At the DFT (LDA) level, a (11-20) slab of hexagonal ZnSe (4.0 Å film) shows a calculated energy band gap of 2.9 eV. Experimentally, bulk ZnSe (wurtzite, P63mc) has a band gap of 2.8 eV (0 K, direct). According to DFT (LDA), the point defect V(Zn)× in rhombohedral ordered Cd0.5Zn0.5S0.5Se0.5 [R3m] (28-atom cell) has a net spin magnetic moment per cell of 0.000 Bohr magnetons and a max. atomic spin moment ms of 0.000 Bohr magnetons. At the WC level, a (111) slab of L12 Ni3Pd [Pm-3m] (4.2 Å film) (remark: doubtful: it includes the strain energy of another functional's geometry) shows a surface energy per unit area of 2.2 J/m². At the r2SCAN+rVV10 level, a (11-20) film of As (about 10 Å thick, with P for the outermost As) (remark: doubtful) shows an E_vac − EF of 5.2 eV. According to DFT-PBEsol, a (001) film of ZrO2 (about 8 Å thick, with Se for the outermost O) has a CBM depth below vacuum of 5.1 eV. At the PBE+D3(BJ) level, orthorhombic Cd2ZnS2Se [Imm2] shows a calculated lowest direct band-gap energy E_dir of 1.163 eV. According to DFT-PBEsol, a (11-20) slab of hexagonal WSiC2 [P63mc] (4.7 Å film) has an E_vac − EF of 4.8 eV. According to DFT-PBEsol, a neutral N vacancy in ZrTiN2 [R-3m] (28-atom cell) has an average DOS within approximately ±0.4 eV of the Fermi level of 0.391 states/eV per atom. According to DFT-PBE, orthorhombic PtCuSn2 [Pnnm] has an E_f of -0.3 eV atom⁻¹. According to vdW-DF-cx, a sheet of monoclinic ordered InTe0.25Se0.25S0.5 [Cm] (2 layers) (remark: doubtful) has an ionization potential of 5.4 eV. According to DFT-r2SCAN, tetragonal Cs2SnBr2I4 [I4/mmm] has a cell volume per atom of 43 Å³ per atom. According to DFT-PBE, a (001) slab of orthorhombic KNaTe [Pnma] (18.7 Å film) has a CBM depth below vacuum of 1.8 eV. According to DFT (LDA), a (110) slab of cubic MnFe [Pm-3m] (5.9 Å film) has an E_vac − EF of 5.0 eV. At the LAK level, a sheet of MoS2 shows an ionization potential of 6.2 eV. According to DFT-PBEsol, the point defect Cr(Fe)× in Heusler CrFe2Al (32-atom cell) has a mean outward relaxation of the nearest neighbours around the defect of -0.009 Å and a maximum host-atom displacement Δr_max of 0.048 Å. At the DFT-r2SCAN level, a sheet of 3R-NbS2 [R3m] (1 layer) shows an E_vac − EF of 6.2 eV. At the DFT-PBEsol level, a (110) slab of tetragonal CdIn [P4/nmm] (8.9 Å film) shows a surface energy per unit area of 0.5 J/m². At the DFT (LDA) level, a (010) slab of monoclinic ordered Mg0.25Cd0.25Zn0.5Te [Cm] (8.8 Å film) shows an ionization potential of 5.6 eV. According to PBE+D3(BJ), a sheet of monoclinic BiSbS3 [Cm] (2 layers) has a CBM depth below vacuum of 5.1 eV. At the HSE06@PBE level, a (101) slab of tetragonal ordered Na2S0.5Se0.5 [P4/mmm] (11.5 Å film) shows a calculated energy band gap of 3.1 eV. At the DFT-PBEsol level, tetragonal GaBP2 [P-4m2] shows a calculated largest spacing between adjacent energy levels near the Fermi level of 0.234 eV and a calculated gap between the highest occupied and lowest unoccupied levels of 0.234 eV. At the DFT-r2SCAN level, the (001) surface of Li4RhH4 [I4/m] (4.1 Å film) shows an average DOS within approximately ±0.2 eV of the Fermi level of 0.237 states/eV per atom. At the DFT-PBEsol level, trigonal HfTa2C3 [P-3m1] shows an average DOS within approximately ±0.2 eV of the Fermi level of 0.272 states/eV per atom. According to HSE06@PBE, monoclinic Na2PS3 [C2/m] has a calculated largest spacing between adjacent energy levels near the Fermi level of 3.885 eV and a calculated gap between the highest occupied and lowest unoccupied levels of 3.885 eV. At the DFT-r2SCAN level, the point defect Mo(Nb) in rhombohedral ordered Ta0.5Nb0.5C [R-3m] (1 in 7) shows an average DOS within approximately ±0.4 eV of the Fermi level of 0.305 states/eV per atom. At the r2SCAN+SOC level, W substituting for Hf in HfZr3CN3 [Pmmm] (1 in 4) shows an average DOS within approximately ±0.4 eV of the Fermi level of 0.268 states/eV per atom. According to DFT-r2SCAN, orthorhombic CrGe2SeS2 [Immm] has an E_f of -0.3 eV atom⁻¹. According to DFT-r2SCAN, Ta4MoWC2N4 [Cm] has a cell volume per atom of 11 Å³ per atom. At the RPBE level, a (010) slab of orthorhombic ordered Hf0.5Ti0.5O2 [P21212] (10.1 Å film) (remark: doubtful: it includes the strain energy of another functional's geometry) shows a surface energy per unit area of 1.0 J/m². At the DFT-r2SCAN level, a (0001) slab of alpha-Ga2O3 (4.5 Å film) shows a CBM depth below vacuum of 3.4 eV. In experiments on Ga2O3 (β), the electron affinity is 4 eV (bulk). At the DFT-PBEsol level, a (010) slab of orthorhombic Pb2O3 [Cmcm] (22.2 Å film) shows a mean nearest-neighbour (NN) spacing of 2.229 Å, a slab thickness d between the centres of the outermost atoms of 21.31 Å and a smallest interatomic separation of 2.172 Å. At the r2SCAN+D3(BJ) level, a neutral Al-on-As antisite (next to 1 Al and 3 Ga) in GaAl2PAs2 [P3m1] (24-atom cell, from the pure elements) (remark: doubtful: it includes the strain energy of another functional's geometry) shows an E_f of 3.0 eV.